First-principles data

AlHMe2 adsorbed on bare Ge(100), with buckled dimers (p(2×2)), molecular adsorption, coverage 0.78 nm⁻² by rev-vdW-DF2//r2SCAN+rVV10 (remark: the same calculation in r2SCAN+rVV10 missed its lab check; counts from the monomer, though the vapour can be largely dimers; at best metastable, as a reacted form is lower in r2SCAN+rVV10) => E_ads (negative for stable adsorption) -0.77 eV
SiMe3(NMe2) adsorbed on bare monoclinic HfO2(001), molecular adsorption, coverage 0.95 nm⁻² by r2SCAN+rVV10 (remark: not checked against measurements; the surface is metastable, as it has a lower form; a bond of the surface opens) => E_ads (negative for stable adsorption) -1.58 eV